Simulation summary

At the HSE06 level, ScGaAlN3 (scandium gallium aluminum nitride) [#107] (under uniaxial strain of -0.8% in the [001] direction) shows a calculated energy gap of 1.96 eV.
According to PBEsol, Ti3BC3 [#123] (at the lattice parameters of Sc3BC3) has a calculated energy gap of 0.00 eV.
At the GW (G0W0 from r²SCAN) level, Na2Li2SSe [#99] shows a calculated energy gap of 4.71 eV.
According to r2SCAN, Y4MgAg intermetallic [#123] has a calculated energy gap of 0.00 eV.
According to HSE12s, AgZr2Al intermetallic [#123] has a calculated energy gap of 0.00 eV.
According to evGW0@r²SCAN, Cs2SnHgBr6 [R-3] (+1.2% biaxial strain in the (0001) plane) has a calculated energy gap of 1.25 eV.
At the B3LYP level, SrGeTeO6 [#149] shows a calculated energy gap of 5.35 eV.
According to HSE06, NbCrN [P4/nmm] (+4.5% shear strain between [100] and [001]) has a calculated energy gap of 0.00 eV.
At the LDA level, Hf2RhNi intermetallic [#123] shows a calculated energy gap of 0.00 eV.
At the DD-PBE0 level, MgCdZn2S4 (magnesium cadmium zinc sulfide) [#121] shows a calculated energy gap of 3.52 eV.
At the HSE06 level, Cd2HgS2Te [Imm2] (+3% biaxial strain in the (010) plane, other dimensions held) shows a calculated energy gap of 0.81 eV.
At the r2SCAN level, WOBr2I2 [C2/m] shows a calculated energy gap of 0.00 eV.